Simulation summary

## Mo(110) with 3.6×10¹⁴ F/cm² on its terrace, etch step *MoF2 + *F → MoF3(g) (the Mo is an adatom, and takes F from the terrace), 1.12 nm^2 surface supercell
r2SCAN+rVV10 results
net Bader charge on the reacting F atom at the saddle point: -0.72 e

## W(110) with 3.5×10¹⁴ F/cm² on its terrace, etch step *WOF + *F → WOF2(g) (the W is an adatom, and takes F from the terrace), 1.13 nm^2 surface supercell
r2SCAN+rVV10 results
net Bader charge on the reacting F atom at the saddle point: -0.69 e